formula	system	method	remark	oxygen-17 quadrupolar coupling C_Q [MHz]	quadrupolar asymmetry parameter η_Q
low-density amorphous InGaZnO4 (5.24 g/cm³)	O atom (neighbours Ga at 1.85 Å (which has 4 O), Zn at 1.98 Å (4 O), Zn at 2.00 Å (4 O), Zn at 2.29 Å (4 O); 2.15 Å from the defect) at an O vacancy (charge +2; the missing O was bonded to 1 Ga and 2 Zn; nearest metals Zn at 1.9 Å, Zn at 2.0 Å, Ga at 2.2 Å, Zn at 3.3 Å and Ga at 3.5 Å)	HSE06 on r2SCAN geometries	such values missed their lab check; a learned potential made the glass	-3.40	0.62